Computed values

| formula | symmetry | functional | result |
|---|---|---|---|
| Bi4 Se3 Te3 | R3m | HSE06 + SOC | equilibrium electron-hole pair density of the undoped crystal at 300 K 4.9e+17 cm^-3; equilibrium electron-hole pair density of the undoped crystal at 600 K 6.7e+18 cm^-3; equilibrium electron-hole pair density of the undoped crystal at 900 K 2.1e+19 cm^-3 |
| zinc tungsten nitride ZnWN<sub>2</sub> | P6<sub>3</sub>/mmc | HSE06 + SOC | equilibrium electron-hole pair density of the undoped crystal at 600 K 7.4e+15 cm^-3; equilibrium electron-hole pair density of the undoped crystal at 900 K 2.9e+17 cm^-3 |